{"compound": "GaAl4Sb5(100) slab", "space_group": "I-4m2, no. 119", "system": "4.4-Å-thick slab", "method": "HSE03", "ionization potential [eV]": 5.40}
{"compound": "WRhPtNi", "space_group": "I-4m2, no. 119", "method": "r2SCAN meta-GGA", "density of electronic states g(E) within roughly 0.2 eV on either side of the Fermi level [states/eV per atom]": 0.590, "mean Fermi velocity ⟨v_F⟩ [10⁵ m/s]": 4.291}
{"compound": "Hf4ZrTiN6", "space_group": "P3, no. 143", "system": "neutral Zr on the Hf site (site 2 of 2), 36 atoms per supercell", "method": "r2SCAN meta-GGA", "density of electronic states g(E) within roughly 0.4 eV on either side of the Fermi level [states/eV per atom]": 0.268}
{"compound": "Ba2Pd6BSb", "space_group": "C2/m, no. 12", "method": "HSE12s", "remark": "doubtful: the average over energy may be far from the value at the Fermi level itself, and can even change the other way", "density of electronic states g(E) within roughly 0.4 eV on either side of the Fermi level [states/eV per atom]": 0.393}
{"compound": "Y3Rh2PdIn3", "space_group": "P-62m", "system": "(10-10) surface, 19.4 Å film", "method": "WC", "density of electronic states g(E) within roughly 0.2 eV on either side of the Fermi level [states/eV per atom]": 0.686}
{"compound": "Sc3GaN", "space_group": "Pm-3m", "system": "neutral N vacancy, 35-atom cell", "method": "r²SCAN+SOC", "density of electronic states g(E) within roughly 0.4 eV on either side of the Fermi level [states/eV per atom]": 0.564}
{"compound": "CsICl6", "space_group": "R-3m, no. 166", "method": "DFT (PBEsol)", "formation energy [eV per atom]": -0.78}
{"compound": "Au4Cu(100) slab", "space_group": "I4/m, no. 87", "system": "12.8-Å-thick slab", "experiment": "Cu0.2Au0.8 (alloy): mean surface energy 1.14 J/m² (1123 K)", "method": "r2SCAN meta-GGA", "remark": "doubtful: it includes the strain energy of another functional's geometry", "γ_surf [J/m^2]": 1.20}
{"compound": "ScAgP2Se6", "space_group": "P-31c, no. 163", "system": "freestanding sheet, 3L", "method": "TASK", "remark": "doubtful: the cell may not be fully relaxed", "ionization potential [eV]": 5.94}
{"compound": "TaNb3As2P2", "space_group": "Cm, no. 8", "method": "DFT (PBEsol)", "lowest optical phonon frequency at Γ (imaginary shown as negative) [cm-1]": 130.0}
{"compound": "Mg2Sc3Hf", "space_group": "P4/mmm, no. 123", "system": "neutral Hf vacancy, 24 atoms per supercell, pure elements as reference", "method": "r²SCAN-L", "remark": "doubtful: it includes the strain energy of another functional's geometry", "E_f [eV]": 2.87}
{"compound": "CaRuO3", "space_group": "R-3c", "system": "(11-20) surface, 5.5 Å film", "method": "r2SCAN meta-GGA", "remark": "doubtful: the cell isn't fully relaxed", "work function Φ [eV]": 4.36}
{"compound": "Hf6MnZn5", "space_group": "Immm, no. 71", "system": "neutral Hf vacancy (next to 6 Hf, 1 Mn and 7 Zn), 24 atoms per supercell, pure elements as reference", "method": "DFT (PBEsol)", "E_f [eV]": 2.09}
{"compound": "Hf4VN4(100) slab", "space_group": "I4/m, no. 87", "system": "6.9-Å-thick slab", "method": "HSE06 hybrid DFT", "work function Φ [eV]": 2.32}
{"compound": "AlSbSe4", "space_group": "C2/m, no. 12", "system": "neutral Se self-interstitial, 36 atoms per supercell, pure elements as reference", "method": "HSE06+D3(BJ)", "remark": "doubtful: it includes the strain energy of another functional's geometry", "E_f [eV]": -0.36}
{"compound": "FeCoZn(100) slab", "space_group": "I4mm, no. 107", "system": "11.4-Å-thick slab", "method": "HISS", "theoretical band gap [eV]": 0.00}
{"compound": "Nb4C2SiGe(11-20) slab", "space_group": "P-6m2, no. 187", "system": "4.8-Å-thick slab", "method": "HISS", "remark": "doubtful: it includes the strain energy of another functional's geometry", "γ_surf [J/m^2]": 2.54}
{"compound": "Be2ZnSe3", "space_group": "Cc", "method": "HSE06 hybrid DFT", "lattice parameter a [Å]": 6.511, "lattice parameter b [Å]": 11.32, "c [Å]": 6.496, "ρ [g/cc]": 4.701, "average nearest-neighbor distance [Å]": 2.260, "lattice angle β of the conventional cell [degrees]": 109.0}
{"compound": "MnAlB", "space_group": "C2/m, no. 12", "method": "r2SCAN meta-GGA", "lattice parameter a [Å]": 7.531, "lattice parameter b [Å]": 2.928, "c [Å]": 5.600}
{"compound": "Mg2AuAl", "space_group": "Fmmm, no. 69", "method": "LAK", "density of electronic states g(E) within roughly 0.4 eV on either side of the Fermi level [states/eV per atom]": 0.306}
{"compound": "Co2Ni3Ru3Ge2Si6", "space_group": "P1, no. 1", "method": "HSE06 hybrid DFT", "density of electronic states g(E) within roughly 0.4 eV on either side of the Fermi level [states/eV per atom]": 0.165}
{"compound": "Ba4SiGe3N8", "space_group": "P-4, no. 81", "method": "r²SCAN50", "median of the energy distribution of optical transitions [eV]": 11.14}
{"compound": "La3Cu2", "space_group": "I4/mmm, no. 139", "method": "r2SCAN meta-GGA", "lattice parameter a [Å]": 3.669, "c [Å]": 19.95, "ρ [g/cc]": 6.725, "average nearest-neighbor distance [Å]": 3.128, "minimum atomic pair distance r_min [Å]": 3.118}
{"compound": "RhPtSi", "space_group": "F-43m, no. 216", "system": "neutral Pt on the Rh site, 48 atoms per supercell, pure elements as reference", "method": "revTPSS", "remark": "doubtful: it includes the strain energy of another functional's geometry", "E_f [eV]": -0.06}